Calculated properties

[ωB97X-D3(BJ)] gas-phase protolysis Cu(hfac)(vtms) + CH3OH → Cu(CH3O)(vtms) + Hhfac, Hhfac: hexafluoroacetylacetone (enol), hfac: hexafluoroacetylacetonate, vtms: vinyltrimethylsilane, SiC5H12: ΔrS(298 K, 1 bar) = 30.4 J/(mol K), ZPE contribution to the enthalpy of reaction = 0.2 kJ mol⁻¹
[ωB97X-D3(BJ)] homogeneous gas-phase protolytic reaction between WHCl₄ and H₂ producing WH₂Cl₃ and HCl (remark: a structure keeps a stray imaginary mode): ΔrS(298 K, 1 bar) = 37.3 J/(mol K), ZPE contribution to the enthalpy of reaction = 5.0 kJ mol⁻¹
[ωB97X-D3(BJ)] the gas-phase protolysis W(CH3O)2Cl3 + CH3OH → W(CH3O)3Cl2 + HCl: ΔrS(298 K, 1 bar) = -20.1 J/(mol K), ZPE contribution to the enthalpy of reaction = -10.1 kJ mol⁻¹
[ωB97X-D3(BJ)] the gas-phase ligand exchange SnHCl3 + BH3 → SnH2Cl2 + BH2Cl: ΔrS(298 K, 1 bar) = 16.7 J/(mol K), ZPE contribution to the enthalpy of reaction = 1.8 kJ mol⁻¹
[ωB97X-D3(BJ)] the gas-phase silylation Rh(acac)(cod) + SiH2Cl2 → Rh(SiHCl2)(cod) + Hacac, Hacac: acetylacetone (enol), acac: acetylacetonate, cod: 1,5-cyclooctadiene (remark: an atom bridges the metal and another atom in the product): ΔrS(298 K, 1 bar) = 34.6 J/(mol K), ZPE contribution to the enthalpy of reaction = 2.3 kJ mol⁻¹
[ωB97X-D3(BJ)] homogeneous gas-phase protolytic reaction between Ta(NH₂)F₄ and NH₃ producing Ta(NH₂)₂F₃ and HF: ΔrS(298 K, 1 bar) = -6.7 J/(mol K), ZPE contribution to the enthalpy of reaction = -5.4 kJ mol⁻¹
[ωB97X-D3(BJ)] gas-phase protolysis Sc(acac)3 + CH3OH → Sc(CH3O)(acac)2 + Hacac, Hacac: acetylacetone (enol), acac: acetylacetonate: ΔrS(298 K, 1 bar) = 35.7 J/(mol K), ZPE contribution to the enthalpy of reaction = 0.8 kJ mol⁻¹
[ωB97X-D3(BJ)] abstraction reaction Hf(CH₃O)₄ + OH → Hf(CH₃O)₃(HCHO) + H₂O in the gas phase: ΔrS(298 K, 1 bar) = 42.6 J/(mol K), ZPE contribution to the enthalpy of reaction = -5.0 kJ mol⁻¹
[ωB97X-D3(BJ)] the gas-phase protolysis Pt(CH3)2(CO)2 + HCOOH → Pt(HCOO)(CH3)(CO)2 + CH4: ΔrS(298 K, 1 bar) = -39.1 J/(mol K), ZPE contribution to the enthalpy of reaction = -3.2 kJ mol⁻¹
[ωB97X-D3(BJ)] gas-phase oxidative addition Ru(cod)(CO)2 + HCl → RuH(cod)Cl(CO)2, cod: 1,5-cyclooctadiene: ΔrS(298 K, 1 bar) = -154.0 J/(mol K), ZPE contribution to the enthalpy of reaction = 13.1 kJ mol⁻¹
[ωB97X-D3(BJ)] homogeneous gas-phase protolytic reaction between ZrCl₄ and CH₃SH producing Zr(CH₃S)Cl₃ and HCl: ΔrS(298 K, 1 bar) = -5.9 J/(mol K), ZPE contribution to the enthalpy of reaction = -4.0 kJ mol⁻¹
[PBE0-D3(BJ)] gas-phase reaction Lu(OMe)3 → Lu(OMe)2 + OMe (remark: not checked against measurements): ΔS_rxn at 298 K and 1 bar = 161 J/(mol K)
[ωB97X-D3(BJ)] the gas-phase ligand exchange SnCl2 + In(CH3)3 → Sn(CH3)Cl + In(CH3)2Cl: ΔrS(298 K, 1 bar) = -2.4 J/(mol K), ZPE contribution to the enthalpy of reaction = 2.2 kJ mol⁻¹
[ωB97X-D3(BJ)] homogeneous gas-phase protolytic reaction between Ta(CH₃O)₅ and HCOOH producing Ta(CH₃O)₄(HCOO) and CH₃OH: ΔrS(298 K, 1 bar) = -18.9 J/(mol K), ZPE contribution to the enthalpy of reaction = 0.5 kJ mol⁻¹
[ωB97X-D3(BJ)] protolytic cleavage of a ligand from Ga(CH₃)₃ by CH₃CH(CH₃)OH yielding Ga(CH₃CH(CH₃)O)(CH₃)₂ and CH₄ in the gas phase: ΔrS(298 K, 1 bar) = -32.8 J/(mol K), ZPE contribution to the enthalpy of reaction = -0.1 kJ mol⁻¹
[ωB97X-D3(BJ)] gas-phase protolysis Rh(EtCp)(cod) + HCl → Rh(cod)Cl + EtCpH, EtCpH: 1-ethylcyclopentadiene, cod: 1,5-cyclooctadiene: ΔrS(298 K, 1 bar) = 59.2 J/(mol K), ZPE contribution to the enthalpy of reaction = 8.2 kJ mol⁻¹